First-principles data

When Na6SbBi (P-6m2) is calculated with GGA-PBE (remark: doubtful), the elastic tensor component C44 is 7.61 GPa, the Hill-averaged Poisson ratio is 0.244, the polycrystalline P-wave velocity is 3.209 km/s, the polycrystalline transverse sound velocity is 1.867 km/s and the elastic Debye temperature θD is 197.1 K.
When Cu2Co2PAs (P4mm) is calculated with PET-OMat-S (machine-learned potential), the elastic tensor component C44 is 13.30 GPa, the Hill-averaged Poisson ratio is 0.423, the polycrystalline P-wave velocity is 4.901 km/s, the polycrystalline transverse sound velocity is 1.790 km/s and the elastic Debye temperature θD is 262.3 K.
When Ti4NbN5 (I4/m) is calculated with PET-OMat-S (machine-learned potential), the elastic tensor component C44 is 126.9 GPa, the Hill-averaged Poisson ratio is 0.269, the polycrystalline P-wave velocity is 8.976 km/s, the polycrystalline transverse sound velocity is 5.047 km/s and the elastic Debye temperature θD is 778.1 K.
When MgCdHgSe3 (P3m1) is calculated with PET-MAD-S 1.6 (machine-learned potential), the elastic tensor component C44 is 13.91 GPa, the Hill-averaged Poisson ratio is 0.354, the polycrystalline P-wave velocity is 3.484 km/s, the polycrystalline transverse sound velocity is 1.656 km/s and the elastic Debye temperature θD is 181.9 K.